crystal  space group  case  functional  result
KGa2I3Br4  P1  gap: HSE06, wavelength: 589, thickness: 500  r2SCAN+rVV10  computed E$_{P}$ at the smallest direct gap 1.40 eV
RhRb2Cl4F  P4/mmm, tetragonal  -  r2SCAN+rVV10  computed E$_{P}$ at the smallest direct gap 0.00 eV
rhombohedral Al$_{4}$Si$_{4}$C$_{7}$  R-3m  -  r2SCAN+rVV10  computed E$_{P}$ at the smallest direct gap 0.00 eV
monoclinic In$_{2}$Sn$_{17}$  C2  -  r2SCAN+rVV10  computed E$_{P}$ at the smallest direct gap 0.70 eV
monoclinic SnNbCl$_{7}$  Cm  -  r2SCAN+rVV10  computed E$_{P}$ at the smallest direct gap 1.24 eV
tetragonal beryllium arsenide (Be$_{3}$As$_{2}$)  I-42d  -  r2SCAN+rVV10  computed E$_{P}$ at the smallest direct gap 0.00 eV
MgIn2Se4  R-3m  -  r²SCAN  computed E$_{P}$ at the smallest direct gap 1.18 eV; computed optical absorption edge minus bandgap 0.80 eV
triclinic SiP$_{2}$OF$_{2}$  P1  gap: HSE06, wavelength: 589, thickness: 500  r2SCAN+rVV10  computed E$_{P}$ at the smallest direct gap 2.25 eV
3R-Lu$_{2}$CCl$_{2}$  -  -  r2SCAN+D4  computed E$_{P}$ at the smallest direct gap 1.48 eV; computed optical absorption edge minus bandgap 0.14 eV
ilmenite silver metaantimonate  -  -  r2SCAN+rVV10  computed E$_{P}$ at the smallest direct gap 0.21 eV
Tl2PtCl6  Fm-3m, #225  -  r2SCAN+rVV10  computed E$_{P}$ at the smallest direct gap 0.00 eV; computed optical absorption edge minus bandgap 0.95 eV
monoclinic K$_{2}$Na$_{3}$Au$_{5}$H$_{15}$  C2/m  -  r²SCAN  computed E$_{P}$ at the smallest direct gap 3.33 eV
orthorhombic ZnInAsTe  Pmn2$_{1}$  -  r2SCAN+rVV10  computed E$_{P}$ at the smallest direct gap 14.04 eV
MoSi2-type OsAl$_{2}$  -  gap: HSE06, wavelength: 589, thickness: 500  r²SCAN  computed E$_{P}$ at the smallest direct gap 0.25 eV
hexagonal Zn$_{4}$InGaO$_{7}$  P6$_{3}$/mmc  -  r2SCAN+rVV10  computed E$_{P}$ at the smallest direct gap 2.46 eV
orthorhombic KBeB$_{3}$C$_{2}$  P2$_{1}$2$_{1}$2$_{1}$  -  r2SCAN+rVV10  computed E$_{P}$ at the smallest direct gap 0.00 eV